## monoclinic HfO2 in P21/c, Si on Hf's site next to a vacancy of Hf, charge -3, spin 1/2, about C1 symmetry, nucleus: Hf with 7 O at 2.02 to 2.26 Å, 3.65 Å from the atom with the most spin
r²SCAN on HSE06 geometries results
Voronoi spin population of the atom: 0.000 electrons

## 4H-SiC, nitrogen at an interstitial site (N(i)), 4H polytype, charge +2, spin 1/2, about Cs symmetry, nucleus: Si with 3 C at 1.83 to 1.86 Å and 1 N at 1.84 Å, 1.84 Å from the atom with the most spin, mean of 2 alike
PBEsol on HSE06 geometries results
Voronoi spin population of the atom: 0.003 electrons

## beta-Si3N4, phosphorus atom occupying a silicon lattice site complexed with an oxygen atom occupying a nitrogen lattice site (PSi–ON), charge -1, spin 1/2, on the N site with 3 Si at a mean 1.73 Å, about C1 symmetry, nucleus: Si with 4 N at 1.72 to 1.74 Å, 2.58 Å from the atom with the most spin
DD-PBE0 on HSE06 geometries results
remark: this charge is never the stable one
Voronoi spin population of the atom: 0.043 electrons

## diamond (C), nitrogen at a substitutional site (NC), charge 0, spin 1/2, about C3v symmetry, nucleus: C with 3 C at 1.48 Å, with the most spin
r²SCAN on HSE06 geometries results
Voronoi spin population of the atom: 0.575 electrons

## diamond cubic Si in Fd-3m, Al on Si's site next to interstitial Cr, charge 0, spin 5/2, about C3v symmetry, nucleus: Si with 4 Si at 2.32 to 2.36 Å, 4.83 Å from the atom with the most spin, mean of 3 alike
DD-PBE0 on HSE06 geometries results
Voronoi spin population of the atom: 0.018 electrons

## alpha-quartz SiO2 in P3221, C on Si's site next to Sn on Si's site, charge +1, spin 1/2, about C1 symmetry, nucleus: Si with 4 O at 1.61 to 1.62 Å, 3.44 Å from the atom with the most spin
HSE06 results
Voronoi spin population of the atom: 0.000 electrons

## sinoite (Si2N2O), vacancy on the nitrogen sublattice complexed with a boron atom occupying a silicon lattice site (VN–BSi), charge -1, spin 1/2, about C1 symmetry, nucleus: Si with 1 O at 1.64 Å and 3 N at 1.71 to 1.75 Å, 4.84 Å from the atom with the most spin
r²SCAN on HSE06 geometries results
remark: this charge is never the stable one
Voronoi spin population of the atom: 0.011 electrons

## bixbyite In2O3 in Ia-3, Cu on In's site, charge +1, spin 3/2, on the In site with 6 O at a mean 2.18 Å, about C1 symmetry, nucleus: Cu with 6 O at 1.99 to 2.08 Å, part of the defect and with the most spin
PBEsol on HSE06 geometries results
remark: the ground state is unsure; not a gapped ground state in this method
Voronoi spin population of the atom: 0.888 electrons

## zinc-blende GaP, vacancy on the phosphorus sublattice (VP), charge -2, spin 1/2, about C2 symmetry, nucleus: P with 4 Ga at 2.35 to 2.56 Å, 2.56 Å from the atom with the most spin, mean of 2 alike
DD-PBE0 on HSE06 geometries results
remark: this charge is never the stable one
Voronoi spin population of the atom: 0.054 electrons

## zinc-blende Si0.5Ge0.5, vacancy on the silicon sublattice complexed with a vacancy on the germanium sublattice (VSi–VGe), an ordered alloy, charge -3, spin 1/2, about C1 symmetry, nucleus: Si with 3 Ge at 2.41 to 2.51 Å, 4.28 Å from the atom with the most spin
HSE06 results
remark: sensitive to the k-mesh
Voronoi spin population of the atom: 0.051 electrons
spin-up minus spin-down s occupation in the atom's PAW sphere: 0.008 electrons
local p-channel spin population (PAW-sphere projection): 0.019 electrons
atomic d spin population ρ_d (PAW sphere): -0.001 electrons

## m-ZrO2, fluorine atom occupying an oxygen lattice site (FO), charge 0, spin 1/2, on the O site with 3 Zr at a mean 2.09 Å, about C1 symmetry, nucleus: Zr with 6 O at 2.09 to 2.29 Å and 1 F at 2.22 Å, with the most spin
HSE06 results
Voronoi spin population of the atom: 0.336 electrons
spin-up minus spin-down s occupation in the atom's PAW sphere: 0.027 electrons
atomic d spin population ρ_d (PAW sphere): 0.251 electrons
f-electron spin density integrated over the atomic PAW sphere: 0.001 electrons

## rutile TiO2 in P4_2/mnm, copper atom occupying a titanium lattice site (CuTi), charge -1, spin 1, about D2h symmetry, nucleus: Cu with 6 O at 1.99 Å, part of the defect and with the most spin
PBEsol on HSE06 geometries results
Voronoi spin population of the atom: 0.895 electrons